DFT results

Task: estimate the PBEsol result for Li2PdPt [P63/mmc].
Answer: electrical resistivity at 300 K 4.2 micro-ohm cm

Task: estimate the PBEsol, harmonic result for BBaC7 [P-6m2].
Answer: lowest Γ-point optical phonon frequency (PBEsol, negative if imaginary) 85 cm^-1, highest zone-centre vibrational frequency in PBEsol neglecting LO–TO splitting 1441 cm^-1, min ω_ph(q) over cell-doubling q (PBEsol, < 0 if imaginary) -29 cm^-1, PBEsol minimum phonon frequency ω_min (negative if imaginary, otherwise set to 0) -29 cm^-1 and upper edge of the PBEsol phonon spectrum 1475 cm^-1

Task: estimate the r²SCAN+rVV10 result for CsHgScSe3 [Cmcm].
Answer: ΔH_f -1.32 eV atom⁻¹

Q: What does r2SCAN give for As3CaTh2 [Immm]?
A: The ΔH_f is -1.61 eV atom⁻¹.

Task: estimate the r2SCAN result for IN2Th2 [I4/mmm].
Answer: magnetization M 0.20 μ_B/atom

Task: estimate the r2SCAN result for CuF2 [P21/c].
Answer: ΔH_f -1.81 eV atom⁻¹
When CuF2 (distorted rutile) is measured, the formation enthalpy is -543 kJ/mol, or -1.88 eV/atom.

Task: estimate the r²SCAN+rVV10 result for BiBrS [C2/m].
Answer: low-frequency dielectric constant 34.9

Q: What does r2SCAN give for AlF6Lu [I4/m] (remark: without LO-TO splitting)?
A: The ω_max(Γ) is 666 cm^-1.

Task: estimate the r2SCAN result for ScPtZn [Cmcm].
Answer: smallest principal value of the phonon-limited resistivity tensor at 300 K 9.08 micro-ohm cm, ratio of the resistivity along the least conductive direction to that along the most conductive 2.66, Ziman resistivity ρ_e-ph at T = 77 K (r²SCAN) 2.47 micro-ohm cm, r2SCAN relative temperature coefficient of the electron-phonon resistivity, d(ln ρ)/dT, at 300 K 0.359 % per K, τ_Drude (300 K, r2SCAN) 13.6 fs and Drude plasma frequency calculated with r2SCAN 4.96 eV

Task: estimate the HSE06 result for AuClS [P21/c].
Answer: calculated energy band gap 1.99 eV

Task: estimate the r2SCAN result for CdHgMg [P4mm].
Answer: volume per atom 21.1 A^3/atom

Task: estimate the Boltzmann equation in r²SCAN result for Tl4Al3Ge3O12Cl [P-43n] (temperature: 300).
Answer: directionally averaged lattice contribution to the thermal conductivity at 300 K (DFT, r2SCAN) 0.92 W m-1 K-1, minimum over directions of the lattice thermal conductivity κ_l at 300 K from r2SCAN Boltzmann transport 0.92 W m-1 K-1, κ_L,max/κ_L,min at 300 K (r2SCAN, BTE) 1.00, mean ratio of phonon line width to phonon frequency at 300 K (DFT-BTE, r2SCAN) 5.5 % and coherence fraction κ_C/(κ_P + κ_C) at 300 K from r2SCAN BTE calculations 47 %

Task: estimate the r2SCAN result for Ga3Ge4P3 [Imm2] (remark: or more).
Answer: largest principal effective mass of holes 50 m_e

Task: estimate the linear response in PBEsol result for I2PY2 [R-3m].
Answer: electron-phonon mass enhancement parameter λ 0.20

Q: What does r²SCAN+rVV10 give for In2KNa4 [Pmmn]?
A: The hyperbolic window width ΔE is 0.00 eV, the CIELAB chroma C*_ab is 3, the CIELAB lightness is 82, the CIELAB a* is -2, the b* component in CIE L*a*b* color space is 2 and the smallest eigenvalue of the plasma frequency tensor is 2.64 eV.

Task: estimate the PBEsol result for Ba2IrN2Pt [P4/mmm].
Answer: volume per atom 20.9 A^3/atom

Task: estimate the LDA result for Nb2CSb [P63/mmc].
Answer: density 8.70 g/cm^3 and D(E_F) 0.55 per eV per atom

Q: What does r2SCAN give for AlB2Be2 [I4/mmm]?
A: The magnetization M is 0.00 μ_B/atom.

Task: estimate the r2SCAN result for Pt3HgTl2 [P6/mmm].
Answer: volume per atom 21.6 A^3/atom

Q: What does r²SCAN+rVV10 give for Li2SnGeS4 [I-42m]?
A: The density is 3.45 g/cm^3, the E_compound − E_competing phases is 30 meV atom⁻¹ and the cohesion energy is 3.76 eV atom⁻¹.

Task: estimate the linear response in r²SCAN result for Li5MgSi2 [P-4m2].
Answer: e-ph coupling parameter λ from the r²SCAN meta-GGA 0.28

Q: What does r²SCAN+rVV10 give for Li5Si2Zn2 [P-3m1]?
A: The volume per atom is 13.6 A^3/atom.

Q: What does time-dependent LDA give for Re2TcB [Cmcm]?
A: The main peak position of the TDDFT energy-loss function is 28.7 eV.

Task: estimate the r2SCAN result for BrCu [P4/nmm].
Answer: magnetization M 0.00 μ_B/atom

Task: estimate the PBEsol result for Ta3In [P4/mmm].
Answer: ΔH_f 0.02 eV atom⁻¹

Task: estimate the HSE06 result for AsBMgO4 [Pnma].
Answer: calculated min. direct gap 5.35 eV, density 3.30 g/cm^3 and E_compound − E_competing phases 79 meV atom⁻¹

Q: What does r²SCAN, of the electrons alone, at long wavelengths give for KNbO6Te [Pnma]?
A: The RI is 1.982 and the birefringence magnitude is 0.183.

Q: What does HSE06 give for Cl6Na2Pt [P21/c]?
A: The calculated energy band gap is 3.29 eV.

Q: What does r²SCAN with independent particles and HSE06's gap, at 589 nm give for BeK2Na2P2 [R-3m] (gap: HSE06, wavelength: 589, thickness: 500)?
A: The refractive index n (λ = 589 nm) is 2.49 and the Δn at 589 nm is 0.421.

Q: What does G0W0 from r²SCAN give for Au3K2RbSb2 [R-3m] (start: r²SCAN)?
A: The smallest direct quasiparticle gap from G0W0 on top of r2SCAN is 1.58 eV and the r2SCAN-based G0W0 direct–fundamental gap difference is 0.00 eV.

Q: What does r²SCAN+rVV10 give for SnS [R3m]?
A: The magnetization M is 0.00 μ_B/atom.

Q: What does Boltzmann equation in r²SCAN give for B2Li2S5 [Cmcm]?
A: The average κ_L at 300 K (BTE, r2SCAN) is 2.27 W m-1 K-1.